amorphous HfO2 surface bearing 6.7 OH groups per nm², reaction O-H* + HfCl4 → O-HfCl3* + HCl at a full inhibitor layer of FC6H4NH2 (bound by FC6H4NH2 + OH* → C6H5NF* + H2O; 3.3 per nm²), less one molecule per cell,, lateral cell area 1.19 nm², under 10 Pa of gas / transition-state theory on ωB97M-V//r2SCAN+rVV10 (remark: not checked against measurements; one patch of a glass that a learned potential made; with estimated vibrations) / Arrhenius activation energy of the reaction from the adsorbed state at 250 °C 1.75 eV / base-10 logarithm of the unimolecular rate constant from the adsorbed state in s⁻¹ at 250 °C -3.8 / log10(k_−1/s⁻¹) for the reverse step at 250 °C 8.1 / log10 of the reaction probability at 250 °C 0.0
amorphous SiO2 surface bearing 4.1 OH groups per nm², reaction OH* + Si(OH)(OtBu)3 → C12H27O4Si* + H2O (Si(OH)(OtBu)3 = tris(tert-butoxy)(hydroxy)silane) at a full inhibitor layer of (dimethylamino)trimethylsilane (bound by SiMe3(NMe2) + H* → SiC3H9* + C2H7N; 2.8 per nm²), less one molecule per cell,, lateral cell area 1.45 nm², under 10 Pa of gas / transition-state theory on rev-vdW-DF2//r2SCAN+rVV10 (remark: not checked against measurements; one patch of a glass that a learned potential made; the slab has a lower form; with estimated vibrations) / Arrhenius activation energy of the reaction from the adsorbed state at 250 °C 1.51 eV / base-10 logarithm of the unimolecular rate constant from the adsorbed state in s⁻¹ at 250 °C -2.1 / log10(k_−1/s⁻¹) for the reverse step at 250 °C 8.5 / activation energy from the local Arrhenius slope for gaseous product desorption at 250 °C 0.18 eV / log10(k_des/s⁻¹) of the gaseous product at 250 °C 10.4 / log10 of the reaction probability at 250 °C -14.5